GGA-PBE predicts that V5Sb3P in P63/mcm has a total magnetic moment per atom of 0.33 μB per atom.
GGA-PBE gives Fe3AlO6 in R3 (-0.8% axial strain in the [0001] direction) a total magnetic moment per atom of 0.50 μB per atom.
PBE+U predicts that GdMnGe2 in Immm has a total magnetic moment per atom of 1.16 μB per atom.
GGA-PBE predicts that BaNi2PAs in P4mm (collinear AFM, moments changing sign from one (100) plane to the next) has a total magnetic moment per atom of 0.00 μB per atom.
DFT-LDA predicts that FePtNi in P3m1 has a total magnetic moment per atom of 1.23 μB per atom.
r²SCAN gives ZrTi2CrC4 in C2/m a total magnetic moment per atom of 0.22 μB per atom.
GGA-PBEsol gives MoLi7 in Fm-3m a total magnetic moment per atom of 0.41 μB per atom.
PBE+U gives Cs2Co4Zn2O7 in P42/mnm a total magnetic moment per atom of 0.00 μB per atom.
GGA-PBE gives ZrVN2 in P4/mmm a total magnetic moment per atom of 0.28 μB per atom.
GGA-PBEsol predicts that Fe3Ni3Si2 in Pmmm (-1% biaxial strain in the (100) plane) has a total magnetic moment per atom of 0.81 μB per atom.
r²SCAN gives B27 iron monoboride (ferromagnetic) a total magnetic moment per atom of 0.96 μB per atom. In the lab, FeB (FeB type, Pnma) shows a saturation moment per atom of 0.56 μB (bulk magnetic measurements).
GGA-PBE gives Cr3BC2 in P63mc a total magnetic moment per atom of 0.00 μB per atom.
GGA-PBE predicts that Cr4Fe2C in Fd-3m has a total magnetic moment per atom of 0.32 μB per atom.
PBE+U predicts that Ag2NiGeO4 in Pmm2 has a total magnetic moment per atom of 0.17 μB per atom.
r²SCAN gives La5NiSb3O16 in P-1 a total magnetic moment per atom of 0.08 μB per atom.
DFT-LDA predicts that hexagonal manganese telluride (-4.5% axial strain in the [0001] direction) has a total magnetic moment per atom of 0.00 μB per atom.